Simulation summary

We ran GGA-PBEsol on monoclinic AlAsN2O (Cc) and found that its lattice constant a is 9.365 Å, its lattice constant b is 5.799 Å, its lattice constant c is 5.062 Å, its density is 3.527 g/cm³, its mean distance to the nearest neighbour is 1.739 Å and its β of the conventional cell is 91.43 °.

We ran LAK on the Ag_Sn defect in rhombohedral SnSb2S2Te2 (R-3m) (25% Ag doping) and found that its density of states within about 0.4 eV of the Fermi level is 0.296 states/eV per atom.

When the (11-20) face of γ-molybdenum monocarbide (P-6m2) (slab thickness = 8.7 Å) is calculated with GGA-PBEsol, the mean distance to the nearest neighbour is 2.114 Å, the distance between the film's outermost nuclei is 7.050 Å and the shortest distance between two atoms is 2.017 Å.

When hexagonal ordered Si0.5Sn0.5 (P-6m2) is calculated with HSE06@PBE, the calculated smallest direct gap is 0.612 eV.

We ran HSE on a neutral Se-on-Te antisite (next to 2 Bi and 1 Sc) in a sheet of BiScSeTe2 (20-atom cell) and found that its calculated widest gap near the Fermi level is 1.284 eV and its calculated gap between filled and empty levels is 1.284 eV.

We ran GGA-PBE on the (11-20) face of hexagonal TiCu (P-6m2) (slab thickness = 4.1 Å) and found that its work function is 3.61 eV.

When the (001) surface of tetragonal WSi2 (I4/mmm) (3.9 Å film) is calculated with LDA (remark: doubtful: it includes the strain energy of another functional's geometry), the surface energy is 2.73 J/m2.

We ran LDA on monoclinic magnesium metagermanate (C2/m) (remark: doubtful) and found that its hole mass (harmonic mean over directions) is 6.508 m_e.

We ran GGA-PBEsol on the (010) face of monoclinic MoFeAl6 (C2/m) (slab thickness = 5.5 Å) (remark: doubtful) and found that its work function is 4.48 eV.

We ran PET-MAD-S 1.6 (machine-learned potential) on orthorhombic ordered Hf0.25Zr0.5Ti0.25O2 (Pmm2) (remark: doubtful: the cell and its end members may not have kept one structure) and found that its energy of mixing from HfZr3O8 and HfTi3O8 in the P-4m2 structure is 27.39 meV/atom.

When the Al_Zn defect in rhombohedral ordered Mg0.75Zn0.25O (R-3m) (16.7% Al doping) is calculated with r2SCAN+D3(BJ), the calculated widest gap near the Fermi level is 3.230 eV and the calculated gap between filled and empty levels is 0.000 eV.

We ran r²SCAN on the (100) face of monoclinic ordered Sc0.4In0.4Al0.2N (C2/m) (slab thickness = 18.3 Å) and found that its work function is 5.21 eV.

We ran HSE on a sheet of WS3 (P4/ncc) (2 layers) and found that its electron affinity is 4.58 eV.

We ran HSE06@PBE on the (11-20) face of rhombohedral ordered Hg0.5Zn0.5S (R3m) (slab thickness = 6.0 Å) and found that its calculated smallest direct gap is 2.437 eV.

When the (11-20) face of trigonal Sn2SiGe3 (P3m1) (4.2 Å slab, dangling bonds saturated with H) is calculated with LDA, the electron affinity is 3.01 eV.

We ran revPBE on the Cd_Zn× defect (site 2 of 4) in monoclinic CdZn2O3 (Cm) (36-site supercell, all Δμ = 0 relative to the elemental phases) (remark: doubtful: it includes the strain energy of another functional's geometry) and found that its formation energy is 1.36 eV.